Computed values

amorphous Si$_{3}$N$_{4}$ slab bearing 4.3 NH$_{2}$ and 4.3 NH per square nanometer of surface, etch step (*N)2Si(OH)2 + H2O(g) + H2O(g) → (*N)Si(OH)3 + *NH + H2O(g) (H2O breaking the Si-N back bond, with a second H2O as the proton's relay; once the site has reacted with 1 H2O), at the Si that starts bonded to O at 1.65, O at 1.66, N at 1.74 and N at 1.74 Å, whose 1.74 Å bond breaks, 1.16 nm² cell / r2SCAN+rVV10 (remark: one patch of a glass that a learned potential made; one site of one small amorphous model; the surface is metastable, as it has a lower form) / calculated energy gap E$_{g}$ of the thin slab with its surface states prior to the reaction 3.72 eV
α-Al2O3 in R-3c, C on O's site, net spin 0 μB at charge +6 and 1 μB at charge +5, in a metastable form at charge +6 / DD-r2SCAN (remark: it has rearranged away from the named sites; one charge is never the lowest (negative U); the same atoms are lower as another defect; an unsure charge correction; such values missed their lab check) / E$_{rel}$ (q = +6, from the q = +5 geometry) 2.59 eV / dimensionless Huang–Rhys coupling constant S for the defect relaxing in charge state +6 from its charge +5 geometry 35 / effective mode energy in charge state +6, one-dimensional +6/+5 configuration coordinate 70 meV / E$_{rel}$ (q = +5, from the q = +6 geometry) 2.69 eV / dimensionless Huang–Rhys coupling constant S for the defect relaxing in charge state +5 from its charge +6 geometry 33 / effective mode energy in charge state +5, one-dimensional +6/+5 configuration coordinate 78 meV
substitutional Ru on the Sc sublattice at the L12 Al$_{3}$Sc Σ11[1$\bar{1}$0](113) STGB, substituting on the most open Sc site, one solute atom per 1.11 nm² / r2SCAN meta-GGA (remark: not checked against measurements) / E$_{seg}$ vs. substitutional solute in bulk Al$_{3}$Sc (E$_{seg}$ < 0: segregation favored) 0.29 eV
amorphous In-Ga-Zn oxide (In:Ga:Zn = 1:1:4), O atom (bonded to 1 In and 2 Zn; 3.01 Å from the defect) at an O vacancy holding two H (charge 0; as two H on metals; the missing O was bonded to 1 In, 1 Ga and 2 Zn; nearest metals Ga at 1.8 Å, Zn at 2.1 Å, In at 2.4 Å, Zn at 2.6 Å and Ga at 3.3 Å) / r2SCAN meta-GGA (remark: such values missed their lab check; a learned potential made the glass) / electric quadrupole coupling constant C_Q of the O-17 nucleus 5.58 MHz / quadrupolar asymmetry parameter η$_{Q}$ 0.60
α-quartz SiO$_{2}$(0001) with a geminal silanol density of 9.7 nm⁻², surface O atom (bonded to H and Si, and to In of the adsorbate; donating an H bond to O; 0.2 Å below the adsorbate-free surface's top heavy atom) beside intact adsorbed InCl3, coverage 0.70 per nm² / HSE06 ΔSCF on r2SCAN+rVV10 geometries (remark: its lab check passed, but had no case like this) / E$_{B}$(O 1s) (adsorbate-free surface E$_{vac}$ = 0, calibrated to one experimental line) 538.79 eV / O 1s binding energy shift relative to the substrate peak 0.81 eV
bare W(110) slab, C atom (bonded to 3 H and C; one of 4 alike) of intact adsorbed Si(OEt)4, coverage 0.88 per nm² / RPBE ΔSCF on r2SCAN+rVV10 geometries (remark: not checked against measurements; partly dissociated, with a bond stretched by over 18%; at best metastable, as a reacted form is lower) / core-level C 1s binding-energy shift (relative to C bonded to 3 H and C in gaseous Si(OEt)4, after adding the adsorbate-free surface's work function) -0.57 eV
trimolybdenum silicide in Pm$\bar{3}$n, chlorine trapped by the molybdenum vacancy, Cl next to 6 Mo and 3 Si, including the vacancy's formation, Cl taken from HCl with release of H2, removed Mo referred to the pure element / RPBE on rescaled r2SCAN geometries (remark: not checked against measurements) / dissolution energy neglecting zero-point vibrations 5.05 eV / impurity solution energy after r2SCAN zero-point correction 5.05 eV
non-crystalline In-Zn oxide of metal composition In:Zn = 5:1, Zn atom (bonded to 5 O; to 4 O without the defect; 2.25 Å from the defect) at an O vacancy (charge +2; the missing O was bonded to 2 In and 1 Zn; nearest metals Zn at 2.3 Å, In at 2.3 Å, In at 2.5 Å, Zn at 3.0 Å and Zn at 3.1 Å) / LAK on r2SCAN geometries (remark: such values missed their lab check; a learned potential made the glass) / C_Q(⁶⁷Zn) 28.2 MHz
tantalum(III) nitride in P$\bar{6}$m2, potassium diffusing by the vacancy mechanism, on Ta's site, paired with a vacancy of Ta / optB86b-vdW on r2SCAN geometries (remark: not checked against measurements; a structure wasn't relaxed in its final electronic state) / vacancy–solute binding energy, positive for attraction 1.02 eV
amorphous mixed oxide of indium, gallium and zinc in the atomic proportions 1:2:1, In atom (bonded to 5 O; to 6 O without the defect; 2.32 Å from the defect) at an O vacancy holding one H (charge -1; as H on metal; the missing O was bonded to 2 In, 1 Ga and 1 Zn; nearest metals Zn at 1.9 Å, In at 2.3 Å, In at 2.3 Å, Ga at 2.5 Å and In at 3.4 Å) / r2SCAN meta-GGA (remark: not checked against measurements; a learned potential made the glass; it may ionize in a larger cell; metals trap two of the electrons, and in HSE06 such forms are almost never as stable as charge +1; without the cell's charged background, about 0.2 eV higher per unit of positive charge; with the core hole its sign may differ) / In 1s XPS binding energy shift (initial-state approximation) referenced to the mean of all In sites in the defect-free film 0.13 eV / defect-induced initial-state shift in the In 1s binding energy of the same atom 0.44 eV
the gas-phase protolysis RhCl3 + HN(CH3)2 → Rh(N(CH3)2)Cl2 + HCl / r2SCAN-D4//ωB97X-D3(BJ) (remark: the same calculation in ωB97M-V missed its lab check on activation energies; a ground state's spin is unsure) / activation enthalpy ΔH‡ at 298 K for the singlet pathway from isolated reactants -54.6 kJ mol⁻¹
amorphous In-Ga oxide (In:Ga = 1:1), In atom (neighbours O at 2.08, 2.16, 2.17, 2.17, 2.32 and 2.32 Å; nearest metal Ga at 3.02 Å; 3.78 Å from the defect) at interstitial H (charge +1; as a hydroxyl; nearest metals In at 2.4 Å, Ga at 2.4 Å, Ga at 2.5 Å, In at 2.6 Å and In at 3.8 Å) / HSE06 ΔSCF on r2SCAN geometries (remark: not checked against measurements; a learned potential made the glass; without the cell's charged background, about 0.2 eV higher per unit of positive charge) / In 3d core-level binding energy shift relative to the In average in the defect-free film 0.16 eV
amorphous Ga-Zn oxide (Ga:Zn = 1:5), O atom (of a hydroxyl; neighbours Zn at 2.01 Å (which has 4 O), Zn at 2.03 Å (4 O), Zn at 2.07 Å (4 O); H at 0.968 Å; 0.97 Å from the defect) at interstitial H (charge +1; as a hydroxyl; nearest metals Zn at 2.3 Å, Zn at 2.5 Å, Zn at 2.5 Å, Zn at 2.6 Å and Zn at 2.7 Å) / HSE06 ΔSCF on r2SCAN geometries (remark: a learned potential made the glass; without the cell's charged background, about 0.2 eV higher per unit of positive charge) / O 1s core-level binding energy shift relative to the O average in the defect-free film 1.86 eV
a regular Si-O bond near the interface of HfO2 on Si(001), 0.4 Å into the Si from interface 1, the upper (001) face of Si against HfO2, total charge 0, reaction: among the atoms of Si-O + HF, a step that breaks Si-O, Hf-O, O-Hf, O-H, Hf-F, Hf-O, O-Hf, Hf-O and Hf-F and forms Si-F, O-H, O-Hf, O-Hf, Hf-O, Hf-O and O-Hf / r2SCAN meta-GGA (remark: one path at one site in one model; a more direct path may be much lower; may include a change elsewhere in the stack; only H's modes are counted, with one too many at the saddle; not checked against measurements) / ΔZPE of the forward barrier for H -0.067 eV / zero-point correction to the forward migration or reaction barrier for ²H -0.047 eV / ΔZPE‡_rev (H) -0.082 eV / zero-point correction to the reverse barrier with deuterium -0.058 eV / ZPE(final state) − ZPE(initial state), H isotope 0.016 eV / ZPE correction to the reaction energy (D) 0.011 eV
fluorinated anatase TiO2(101), with 10.3 F per nm², reaction Ti(Me2amd)3* + F* → Ti vacancy + TiF(Me2amd)3(g) (Me2amd = N,N'-dimethylacetamidinate) at a top Ti atom (originally bonded to 4 O and 2 F), 1.16 nm² cell / rev-vdW-DF2//r2SCAN+rVV10 (remark: not checked against measurements; a state may be metastable; crowded by its periodic images) / ΔE$_{des}$ of the etch product 2.60 eV
gallium mononitride, Sc$_{Ga}$-Al$_{Ga}$ associate, charge 0, atom: N with 1 Al at 1.88 Å, 2 Ga at 1.94 Å and 1 Sc at 2.07 Å, 1.9 Å from the defect / HSE06 ΔSCF on r2SCAN geometries (remark: such values missed their lab check) / N 1s XPS chemical shift relative to the defect-free host -0.49 eV
elemental silicon, S$_{Si}$-S$_{Si}$ associate, in its lowest form at each charge / HSE06 hybrid DFT / defect relaxation volume for q = 0 -2.2 Å3 / rate of change of formation energy with (001) in-plane biaxial tensile strain at charge 0 17 meV/% / strain derivative of the defect formation energy for uniaxial stress along [110] (tensile strain positive), charge state 0, minimum over defect orientations -19 meV/% / dE_f/dε for uniaxial stress ∥ [110] (ε > 0 in tension, q = 0, max. over orientations) 34 meV/%
m-zirconium(IV) oxide, H$_{i}$-Sc$_{Zr}$ associate, in its lowest form at each charge / DD-r2SCAN (remark: the pair may not be bound; not checked against measurements) / relaxation volume at charge -2, Fermi level at the top of the valence band 6.0 Å3 / ΔV$_{rel}$ (q = -2, E$_{F}$ = E$_{C}$) 5.4 Å3 / slope of defect formation energy vs. (001) biaxial tensile strain, charge state -2, Fermi level at VBM -119 meV/% / dE^f/dε under [100] uniaxial tension, charge state -2, E$_{F}$ = E$_{V}$ -138 meV/%
CO$_{2}$(ads) → CO(ads) + O(ads) on Ir(211) at an O precoverage of 9.1 nm⁻², 1.09 nm² cell / harmonic transition-state theory on RPBE//rev-vdW-DF2 (remark: the layer has a lower arrangement that the search missed; the layer rearranges into a higher form than its reference, and a lower one may exist; the search may have missed a lower arrangement of the layer; the reactant is unbound in this method, so this means little) / base-10 logarithm of the forward reaction rate constant in s⁻¹ at 200 °C -12.0 / base-10 logarithm of the forward reaction rate constant in s⁻¹ at 300 °C -8.2 / base-10 logarithm of the forward reaction rate constant in s⁻¹ at 400 °C -5.5
non-crystalline Ga-Zn oxide of metal composition Ga:Zn = 1:2, O atom (bonded to 3 Ga; 3.10 Å from the defect) at interstitial H (charge +1; as a hydroxyl; nearest metals Zn at 2.3 Å, Zn at 2.5 Å, Ga at 2.6 Å, Zn at 2.8 Å and Ga at 2.9 Å) / r2SCAN meta-GGA (remark: such values missed their lab check; a learned potential made the glass; includes a lasting rearrangement of the glass) / electric quadrupole coupling constant C_Q of the O-17 nucleus -3.75 MHz / quadrupolar asymmetry parameter η$_{Q}$ 0.77
NiAl in Pm-3m, O at a vacancy of Ni near Ni on Al's site / r2SCAN meta-GGA (remark: not checked against measurements) / formation energy relative to that of off-center O on Al's site -1.24 eV
bare Ru(0001), band of the antisymmetric W-C stretch of C bonded to O and W (one mode per cell) at the reacting site before the step W(CO)5* → W(CO)4* + CO* (earlier: W(CO)6 dissociates at its bond to CO), 1.0 nm² cell / DFT (PBEsol) (remark: such values missed their lab check in r2SCAN+rVV10) / harmonic frequency 420 cm-1
InAlP$_{2}$ in P$\bar{4}$m2, Ba$_{In}$ / DD-RSH-CAM (remark: a charge may not be stable; this method missed its lab check on levels) / spectral width of the emission at T = 300 K (e⁻ capture, initial q = 0) 0.30 eV
Ru-for-Si substitutional defect at the coincidence heterointerface between C54 TiSi$_{2}$(001) and Ti-terminated TiN(111), substituting for Si 1.1 Å from the interface plane, one solute atom per 1.38 nm², matched at 7:19 surface cells, rotated by 4.2°, TiN strained by -3.1% and -3.6%, with a the shortest axis and c the longest / r2SCAN meta-GGA (remark: not checked against measurements; an idealized interface, with no sites tried inside the TiN; may depend strongly on the coverage; the host has moments that may be an artifact; the interface was relaxed in a higher electronic state) / E$_{seg}$ vs. substitutional solute in bulk TiSi$_{2}$ (E$_{seg}$ < 0: segregation favored) -1.71 eV
amorphous In-Ga-Zn oxide (In:Ga:Zn = 2:3:1), O atom (bonded to 1 Ga and 3 Zn; 3.30 Å from the defect) at an O vacancy holding one H (charge -1; as H on metal; the missing O was bonded to 1 In, 2 Ga and 1 Zn; nearest metals Zn at 1.6 Å, Ga at 2.0 Å, Ga at 2.1 Å, In at 2.5 Å and Ga at 2.9 Å) / r2SCAN meta-GGA (remark: such values missed their lab check; a learned potential made the glass; it may ionize in a larger cell; metals trap two of the electrons, and in HSE06 such forms are almost never as stable as charge +1) / electric quadrupole coupling constant C_Q of the O-17 nucleus -2.83 MHz / quadrupolar asymmetry parameter η$_{Q}$ 0.19
reaction MoO2(acac)2* → MoO2(CH3C(O)CHC(CH2)O)(acac)* + H* on Mo(111), acac: acetylacetonate / harmonic transition-state theory on optB88-vdW//rev-vdW-DF2 (remark: the same calculation in rev-vdW-DF2 missed its lab check on barriers) / base-10 logarithm of the forward reaction rate constant in s⁻¹ at 200 °C 10.3 / base-10 logarithm of the forward reaction rate constant in s⁻¹ at 300 °C 10.8 / base-10 logarithm of the forward reaction rate constant in s⁻¹ at 400 °C 11.1 / log10 of the reverse rate constant in s⁻¹ at 300 °C, per site at unit coverages 1.0 / log10 of the reactive sticking coefficient at 300 °C 0.0
hexagonal lanthanum sesquioxide in P$\bar{3}$m1, Zr$_{La}$-Hf$_{La}$ associate, charge +2, on the O site with 4 La at 2.37 to 2.45 Å, atom: Hf with 6 O at 2.11 to 2.16 Å, part of the defect / HSE06 ΔSCF on r2SCAN geometries (remark: such values missed their lab check, which had only other elements; the frozen core may make Hf's shifts 10 to 20% too large) / Hf 4f core-level binding energy shift relative to substitutional Hf on the La site in charge state +1 0.12 eV
amorphous InGaZnO$_{4}$, H atom (neighbours In at 1.80 Å (which has 4 O), In at 2.17 Å (5 O); nearest O at 2.48 and 2.69 Å) at interstitial H (charge -1; as H on metal; nearest metals In at 1.8 Å, In at 2.2 Å, Zn at 2.4 Å, Ga at 3.1 Å and Ga at 3.3 Å) / r2SCAN meta-GGA (remark: such values missed their lab check, which had only other elements; a learned potential made the glass; usually not the lowest form at this charge; includes a lasting rearrangement of the glass) / C_Q (e²qQ/h) of ²H 0.056 MHz / quadrupolar asymmetry parameter η$_{Q}$ 0.09
Cu substituting for Al at the coincidence interface of RuAl(110) with Si-terminated 3C-SiC(111), most stable site, one solute atom per 1.64 nm², matched at 13:20 surface cells, rotated by 16.1°, SiC strained by 0.8% and -1.3% / r2SCAN meta-GGA (remark: an idealized interface, with no sites tried inside the SiC; the host has moments that may be an artifact) / smallest Cu-Si spacing around the Cu solute 2.30 angstrom / smallest Cu-Ru spacing around the Cu solute 2.50 angstrom / smallest Cu-Al spacing around the Cu solute 2.88 angstrom / Bader charge on the Cu solute atom -0.22 e / local magnetic moment of the Cu solute from Hirshfeld analysis 0.00 μ_B / site volume of the Cu solute from Voronoi tessellation 13.5 Å3
cubic yttrium sesquioxide, O$_{i}$-Ge$_{Y}$ associate, in its lowest form at each charge / HSE06 hybrid DFT (remark: the supercell may bias an open shell's anisotropy; not checked against measurements) / thermodynamic transition level ε(+2/+1) relative to the valence band maximum at a hydrostatic volumetric strain of -1.5% 0.637 eV / thermodynamic transition level ε(+2/+1) relative to the valence band maximum at a hydrostatic volumetric strain of +1.5% 0.711 eV / charge transition level ε(+2/+1) relative to the VBM at -2% biaxial strain in the (001) plane, most favorable defect orientation 0.675 eV / charge transition level ε(+2/+1) relative to the VBM at +2% biaxial strain in the (001) plane, most favorable defect orientation 0.678 eV / thermodynamic transition level (+2/+1) relative to the valence band maximum, uniaxial stress along [110] giving -1% strain, energetically preferred orientation 0.656 eV / thermodynamic transition level (+2/+1) relative to the valence band maximum, uniaxial stress along [110] giving +1% strain, energetically preferred orientation 0.686 eV
zinc-blende-type GaN alloyed with Be and Hf at cation fractions of 25% and 25%, respectively, stress-free, one quasi-random Ga24Be12Hf12N48 cell / r2SCAN meta-GGA (remark: not checked against measurements) / total energy difference with respect to the wurtzite phase 74.6 meV per formula unit
InF$_{3}$(01$\bar{1}$2), reaction In(CF3COO)* + F* + CF3COOH(g) → In(CF3COO)2* + HF(g) at a top In atom (originally bonded to 6 F), 1.17 nm² cell / HSE06-D3(BJ)//r2SCAN+rVV10 (remark: not checked against measurements; a state may be metastable) / ΔE of ligand uptake 0.09 eV